Computed values

tellurantimony (antimony telluride), under uniaxial strain of +1.6% in the [1-100] direction by MACE-MPA-0+D3(BJ) (machine-learned potential) → strain energy 0.887 meV per atom, uniaxial normal stress (compression negative) 0.574 GPa